the reaction CH3CNCH3* → CH3NCCH2* + H* on Al-terminated RuAl(100)
functional: rev-vdW-DF2
remark: this method missed its lab check
activation energy from the adsorbed reactant: 1.38 eV

ring opening of adsorbed cyclo[C(C)CCHCHCH] to CCHCHCHCC* on Rh(211)
functional: RPBE//rev-vdW-DF2
activation energy from the adsorbed reactant: 0.72 eV

the reaction CH3NHCH2* → CH3NHCH* + H* on Ni-terminated δ-Ni2Si(100) (axes b < a < c)
functional: RPBE//rev-vdW-DF2
activation energy from the adsorbed reactant: 0.83 eV

CH3C(C)C(CH2)CH3* dissociation to CH3C(C)C(CH)CH3* + H* at the (0001) surface of ruthenium
functional: optB88-vdW//rev-vdW-DF2
remark: the same calculation in rev-vdW-DF2 missed its lab check
activation energy from the adsorbed reactant: 0.27 eV

the reaction MoH2Cp2* → MoH2(cyclo[CCHCHCHCH])(Cp)* + H* on Si-terminated Mo5Si3(110)
functional: RPBE//rev-vdW-DF2
remark: the saddle has no imaginary mode on a rigid slab; the reactant is unbound in this method, so this means little
activation energy from the adsorbed reactant: 0.91 eV

C2H5* → C2H4* + H* on N/Ti-terminated TiN(100)
functional: r2SCAN+rVV10//rev-vdW-DF2
remark: the same calculation in rev-vdW-DF2 missed its lab check
activation energy from the adsorbed reactant: 1.35 eV

SiCl(CH3)2(a) → SiClCH3(a) + CH3(a) on the tungsten (110) surface
functional: RPBE//rev-vdW-DF2
remark: further bonds break past the saddle
activation energy from the adsorbed reactant: 0.59 eV

MoO2(ads) → MoO(ads) + O(ads) on tetragonal MoSi2(112) (Si termination, O precoverage 12.1 nm⁻²), surface cell area 1.24 nm²
functional: optB88-vdW//rev-vdW-DF2
remark: the same calculation in rev-vdW-DF2 missed its lab check on clean surfaces' barriers; the surface itself rearranges; the layer rearranges into a higher form than its reference, and a lower one may exist; the layer has a lower arrangement that the search missed; may include a further rebuilding of the surface
activation energy from the adsorbed reactant: 1.20 eV

reaction Mo((CH3)3CN)(N(CH3)2)2* → Mo((CH3)3CN)(N(CH3)2)* + N(CH3)2* on Si-terminated Mo3Si(110)
functional: RPBE//rev-vdW-DF2
activation energy from the adsorbed reactant: 0.59 eV

Co(CO)3(NO)(a) → Co(CO)3(a) + NO(a) on the cobalt (0001) surface
functional: r2SCAN+rVV10//rev-vdW-DF2
remark: the same calculation in rev-vdW-DF2 missed its lab check; a ligand is bound by another atom than usual; it probably has a faster way to split
activation energy from the adsorbed reactant: 0.19 eV

decomposition HCHO* → HCO* + H* over Al-terminated γ-TiAl(110)
functional: rev-vdW-DF2
remark: this method missed its lab check
activation energy from the adsorbed reactant: 0.77 eV
energy of the activated complex relative to the reactant in the gas phase: -1.38 eV

the reaction CHNH2* → CNH2* + H* on Si-terminated CoSi2(111)
functional: optB88-vdW//rev-vdW-DF2
remark: the same calculation in rev-vdW-DF2 missed its lab check
activation energy from the adsorbed reactant: 0.97 eV

the reaction Sc(MeCp)3* → Sc(MeCp)2* + (MeCp)* on Al/Sc-terminated Al3Sc(111)
functional: r2SCAN+rVV10//rev-vdW-DF2
remark: the same calculation in rev-vdW-DF2 missed its lab check; only an estimate, as no saddle converged
activation energy from the adsorbed reactant: 0.86 eV
energy of the activated complex relative to the reactant in the gas phase: -0.78 eV

the reaction CH3I* → CH3* + I* on Si-terminated tetragonal WSi2(112)
functional: r2SCAN+rVV10//rev-vdW-DF2
remark: the same calculation in rev-vdW-DF2 missed its lab check
activation energy from the adsorbed reactant: 0.44 eV
energy of the activated complex relative to the reactant in the gas phase: -0.16 eV

scission of surface-bound CH3C into surface-bound CH3 and a carbon adatom on Ir(211)
functional: optB88-vdW//rev-vdW-DF2
remark: the same calculation in rev-vdW-DF2 missed its lab check
activation energy from the adsorbed reactant: 1.56 eV

CH3NCH2(ads) → CH3NCH(ads) + H(ads) on Si-terminated NbSi2(10-12)
functional: r2SCAN+rVV10//rev-vdW-DF2
remark: the same calculation in rev-vdW-DF2 missed its lab check
activation energy from the adsorbed reactant: 0.64 eV
energy of the activated complex relative to the reactant in the gas phase: -1.33 eV

reaction ring-C6* → chain-C6* on Al/Rh-terminated RhAl(110), chain-C6: a chain of bare carbon atoms, ring-C6: a ring of bare carbon atoms
functional: RPBE//rev-vdW-DF2
activation energy from the adsorbed reactant: 0.43 eV

CH3CCHCCH3* → CH3CCHCCH2* + H* on Al/Ir-terminated IrAl(110)
functional: r2SCAN+rVV10//rev-vdW-DF2
remark: the same calculation in rev-vdW-DF2 missed its lab check
activation energy from the adsorbed reactant: 1.17 eV

cyclo[C(CHCH)CHCHCHCH]_ads → cyclo[C(CHC)CHCHCHCH]_ads + H_ads at the nickel (111) surface
functional: r2SCAN+rVV10//rev-vdW-DF2
remark: the same calculation in rev-vdW-DF2 missed its lab check
activation energy from the adsorbed reactant: 0.62 eV

elementary step Ta(N(CH3)2)(NH2)* → Ta(NH2)* + N(CH3)2* over ε-TaN(10-11) with N termination
functional: rev-vdW-DF2
remark: this method missed its lab check
activation energy from the adsorbed reactant: 1.07 eV

the reaction CH2N* → CH2* + N* on Si-terminated TaSi2(10-12)
functional: optB88-vdW//rev-vdW-DF2
remark: the same calculation in rev-vdW-DF2 missed its lab check; the surface itself rearranges
activation energy from the adsorbed reactant: 0.87 eV

the reaction CH2CHC* → CHCHC* + H* on Si-terminated ZrSi2(021) (axes c < a < b)
functional: r2SCAN+rVV10//rev-vdW-DF2
remark: the same calculation in rev-vdW-DF2 missed its lab check
activation energy from the adsorbed reactant: 1.05 eV

the reaction Mo(N(CH3)2)* → Mo(CH3NCH2)* + H* on Mo(110)
functional: r2SCAN+rVV10//rev-vdW-DF2
remark: the same calculation in rev-vdW-DF2 missed its lab check
activation energy from the adsorbed reactant: 0.70 eV

scission of surface-bound CNH into surface-bound NH and a carbon adatom on the Co/Si termination of CoSi(100)
functional: rev-vdW-DF2
remark: this method missed its lab check
activation energy from the adsorbed reactant: 1.87 eV